formula; case; theory; remark; result
8-formula-unit BaTiO3 perovskite supercell with 5 Hf substituted for Ti; one quasi-random cell, stress-free, space group Amm2; r2SCAN+rVV10; not checked against measurements; greatest distance of any O atom from its ideal site 0.09 Å
bare Ir(111) slab; "C atom (in C14H17Ru; bonded to 3 C and Ru; one of 2 alike) of the adsorbed product of the step Ru(EtCp)2 → C14H17Ru* + H* (Ru(EtCp)2 dissociates at a C-H bond of an ethyl's CH3), adsorbate coverage of 0.98 per nm²"; r2SCAN ΔSCF on r2SCAN+rVV10 geometries; "its lab check passed, but had no case like this; the product may have lower forms"; C 1s XPS peak position on a Fermi-referenced binding-energy scale calibrated with one measured line 284.47 eV
Mo(110) (clean surface); "reaction Mo(CO)6 → Mo(CO)5* + CO* at a full inhibitor layer of methanethiol (bound by MeSH → CH3S* + ½ H2; 7.8 per nm²), supercell area of 1.54 nm²"; r2SCAN+rVV10; not checked against measurements; reaction energy with the products still adsorbed, referenced to the separated reactants 0.55 eV
Si(100)-(2×1), with one Cl on each dimer atom; etch step (*Si)2(*SiCl)SiCl + H2O(g) → (*Si)2(*SiCl)Si(OH) + HCl(g) (H2O replacing Cl), 1.18 nm² cell; r2SCAN+rVV10; its k-points omit Γ, so the gap may be too wide; "HOMO level of the slab before the etch step (E_vac = 0) -6.21 eV; lowest unoccupied level of the slab relative to the vacuum level before reaction -4.70 eV; highest occupied energy level of the slab relative to vacuum after the reaction step and removal of any gaseous product -6.02 eV"